## CsCl-type ruthenium monosilicide (Pm-3m), uniaxially strained by -3.6% along [111], zero transverse strain
LDA results
average DOS within approximately ±0.2 eV of the Fermi level: 0.097 states/eV per atom

## RbAgGaF6 (C2)
PBEsol+D3(BJ) results
remark: doubtful: the average over energy may be far from the value at the Fermi level itself, and can even change the other way
average DOS within approximately ±0.2 eV of the Fermi level: 0.646 states/eV per atom

## ZrAgZn2 (Fm-3m)
r2SCAN results
average DOS within approximately ±0.2 eV of the Fermi level: 0.425 states/eV per atom
average Fermi velocity: 5.438 10⁵ m/s

## BaPt2Ga2 (I4/mmm), fixed BaAu2Ga2 cell
revTPSS results
average DOS within approximately ±0.2 eV of the Fermi level: 0.551 states/eV per atom